* NaV2Br6 (space group C2/m): hybrid DFT (HSE06) computed min. direct gap 1.10 eV
* tetragonal copper cobalt germanium sulfide (Cu2CoGeS4) (space group #121): hybrid DFT (HSE06) computed min. direct gap 1.93 eV
* monoclinic CsTiPo2 (space group #15): hybrid DFT (HSE06) computed min. direct gap 1.79 eV, computed electronic band gap E_g with SOC included 1.77 eV
* NiIr3 (space group R-3m): DFT (r2SCAN) average interband dielectric loss factor ε″ over the 800–2500 nm band 80